Calculated properties

InGaZnO<sub>4</sub> (IGZO) (#10), Ga monovacancy (VGa), Ga and Zn ordered in rows, charge -3, atom: Ga with 5 O at 1.86 to 2.02 Å, 3.0 Å from the defect by r2SCAN ΔSCF (remark: such values missed their lab check, which had only other elements) => binding-energy shift of the Ga 2p photoemission peak from its position in the defect-free material -1.42 eV, initial-state Ga 2p binding-energy shift with respect to the pristine crystal -1.42 eV, final-state relaxation contribution to the Ga 2p BE shift from the perfect-lattice value 0.00 eV
the aqueous cleavage of the Si-H bond of Si(SiH3)(OH)2-H (a cluster model of silicon) by HF, 3 further explicit waters, etchant at 1 mol/L, associative path by DLPNO-CCSD(T)/CBS//B3LYP-D4 plus ωB97M-V/SMD solvation (remark: this method missed its lab check) => reactant-complex free energy at 25 °C, referenced to the free reactants 19.8 kJ/mol, G<sub>rel</sub> of the Si–F bond-forming, H-transfer transition state TS1 (25 °C, zero at separated reactants) 61.7 kJ/mol, G<sub>rel</sub> of the intermediate (adduct, 25 °C, separated reactants as reference) 53.5 kJ/mol, ΔG‡ of TS2 (Si–H scission with H transfer, 25 °C) measured from the separated reactants 71.7 kJ/mol, ΔG<sub>PC</sub> relative to isolated reactants (T = 25 °C) -95.1 kJ/mol
HCl/Si(100) at a coverage of 3.4 HCl per nm², starting from the clean p(2×2) buckled-dimer surface, 1.18 nm² surface cell by rev-vdW-DF2//r2SCAN+rVV10 (remark: r2SCAN+rVV10 missed its lab check on level shifts) => vacuum-level shift ΔE<sub>vac</sub> from the unmodified surface, with the slab-interior potential as reference 0.34 eV
Ni-for-Se substitution in a freestanding 2H-phase MoSe<sub>2</sub> monolayer by r2SCAN+rVV10 (remark: not checked against measurements) => formation energy when neutral (from fcc Ni and solid Se) 3.46 eV
near-interface As dangling bond backed by Al, Ga and In (one each) in an Al<sub>2</sub>O<sub>3</sub> on As-terminated In<sub>0.5</sub>Ga<sub>0.5</sub>As(001) stack, 1.1 Å into the In0.5Ga0.5As from interface 1, the upper As-terminated (001) face of In0.5Ga0.5As against Al2O3, total charge +1, reaction: As-H + H in a bond of the channel → bare As + H2 by HSE06 (remark: one path at one site in one model; the bonds that change differ from those named; not checked against measurements) => forward reaction barrier 1.37 eV, activation energy for the reverse reaction, E<sub>a</sub>,r 1.08 eV, energy difference between final and initial states, E<sub>f</sub> − E<sub>i</sub> 0.28 eV
CH<sub>2</sub>C(CH)N adsorbate on Mo(111) by r2SCAN+rVV10//rev-vdW-DF2 (remark: the same calculation in rev-vdW-DF2 missed its lab check) => formation energy taking CH<sub>4</sub>(g), NH<sub>3</sub>(g) and H<sub>2</sub>(g) as reference states 2.13 eV
aqueous [SbF2(OH)(H2O)2], square pyramidal, singlet by B3LYP-D4/C-PCM with 12 explicit outer waters (remark: a structure keeps a stray imaginary mode) => average Sb–F bond length 2.093 angstrom, mean Sb–O(hydroxido) bond length 1.994 angstrom, average Sb–O distance to the coordinated water molecules 2.527 angstrom, number of hydrogen bonds donated to outer-sphere water molecules 5, n<sub>HB</sub> accepted from outer-shell waters 4
a-Al<sub>2</sub>O<sub>3</sub> (7.2 OH/nm²), reaction O-H* + Mo(NtBu)2(NMe2)2 → O-Mo(NtBu)2(NMe2)* + HNMe2 (Mo(NtBu)2(NMe2)2 = bis(tert-butylimido)bis(dimethylamido)molybdenum) at a full inhibitor layer of (dimethylamino)trimethylsilane (bound by SiMe3(NMe2) + H* → SiC3H9* + C2H7N; 2.7 per nm²), less one molecule per cell,, lateral cell area 1.11 nm², under 10 Pa of gas by transition-state theory on r2SCAN+rVV10 (remark: not checked against measurements; a surface atom is drawn up, over an unknown barrier; crowded by its periodic images; from a constrained structure, not a true saddle; one patch of a glass that a learned potential made; the slab has a lower form; the true top may be higher; with estimated vibrations) => log10 of the site-normalised net rate (s⁻¹) at 150 °C, parallel reactions not considered -2.3, log10 of the site-normalised net rate (s⁻¹) at 250 °C, parallel reactions not considered -2.9, log10 of the site-normalised net rate (s⁻¹) at 350 °C, parallel reactions not considered -3.4
amorphous Ga-Zn oxide (Ga:Zn = 2:1), O atom (bonded to 2 Ga and 1 Zn at 1.83 to 1.95 Å), defect-free, quenched sample 2 by r2SCAN with semicore states (remark: such values missed their lab check; a learned potential made the glass) => ¹⁷O NMR quadrupolar coupling parameter C_Q 4.77 MHz
TiCl<sub>4</sub>/monoclinic ZrO<sub>2</sub>(-111) adsorption system, bare surface, molecular adsorption, coverage 0.75 nm⁻² by r2SCAN+rVV10 => net QTAIM charge of the adsorbate -0.32 e, ΔE<sub>vac</sub> on adsorption 0.50 eV
wurtzite AlN with B on 4.17% of the cation sites and Lu on 4.17% of the cation sites, stress-free, one quasi-random Al44B2Lu2N48 cell by LDA => static relative permittivity ε<sub>r</sub> normal to c at constant strain 8.55, static dielectric tensor component ε<sub>33</sub> at fixed strain 9.94
vapor-phase conversion of TiCl<sub>4</sub> and BH<sub>3</sub> into TiHCl<sub>3</sub> and BH<sub>2</sub>Cl by exchange of ligands by CCSD(T)//ωB97X-D3(BJ) (remark: not checked against measurements) => heat of reaction ΔH at 298 K 75.3 kJ/mol